First-principles data

Ag1 Ga1 Zn2 in P4/mmm was studied in RPA@r2SCAN, where its E$_{form}$ equals 0.0 eV per atom. Within DFT (PBEsol), K3NaH2O2Cl2 in Pm is found to have an average ε$_∞$ of 2.440 and a directionally averaged long-wavelength refractive index of 1.562. Within DFT (PBEsol), Hf1 O9 Pb3 Zr2 in P3m1 is found to have an elastic modulus C$_{13}$ of 84.08 GPa, an elastic modulus C$_{33}$ of 186.6 GPa, an elastic modulus C$_{44}$ of 46.52 GPa, an isotropic Poisson ratio (VRH) of 0.312, a longitudinal wave speed c$_L$ in a polycrystal of 4.918 km/s and a polycrystalline transverse sound velocity of 2.570 km/s. Hf1 N6 W1 Zr4 in P3m1 was studied in r2SCAN meta-GGA, where its ρ$_{calc}$ equals 9.672 g/cc, its ⟨d$_{NN}$⟩ equals 2.237 Å, its lattice parameter a equals 3.111 Å, its lattice constant c equals 16.62 Å and its average nearest-neighbor distance at the 6-coordinate W site equals 2.189 Å. Within DFT (PBEsol), ScCu5 in F-43m is found to have an incompressibility of 140 GPa. Within PBEsol+SOC, Al1 Fe1 Hf1 Mo1 in P4mm is found to have a net magnetization of 0.3 Bohr magnetons per atom. WMoRh2 in P4/mmm was studied in DFT-LDA, where its calculated E$_{gap}$ equals 0.0 eV. Ag2 Ca1 Pb2 Sc1 in P$\bar{3}$m1 was studied in r2SCAN meta-GGA, where its lowest Γ-point phonon frequency excluding acoustic modes (imaginary reported as negative) equals 48.90 cm⁻¹.